Calculated properties

Sr14Fe14O39 (P1) was studied in r2SCAN+U, where its enthalpy of formation equals -2.3 eV atom⁻¹.